- reaction hfac* + O* → CF3C(O)CC(CF3)O* + OH* on Ru(0001), hfac: hexafluoroacetylacetonate: r2SCAN+rVV10//rev-vdW-DF2 (remark: not checked against measurements) reaction energy for separately adsorbed reactants and products 0.89 eV
- surface reaction MoH(ads) + H(ads) → Mo(ads) + H2(ads) on Mo(111): RPBE//rev-vdW-DF2 (remark: this method puts whole depositions too far uphill) reaction energy for separately adsorbed reactants and products 0.98 eV
- amorphous SiO2 with 4.1 OH per 100 Å² of surface, reaction O-H* + Al(iBu)3 → O-Al(iBu)2* + isobutane (Al(iBu)3 = triisobutylaluminium), 1.45 nm² supercell: HSE06-D3(BJ)//r2SCAN+rVV10 (remark: not checked against measurements; one patch of a glass that a learned potential made; the reference surface relaxed to a lower form; the slab has a lower form) ΔE_rxn (separated reactants → adsorbed products) -3.06 eV, overall reaction energy, separated reactants to separated products -2.70 eV, ΔE, separated reactants → separated products, annealed surface -2.82 eV, desorption energy of the gaseous by-product 0.36 eV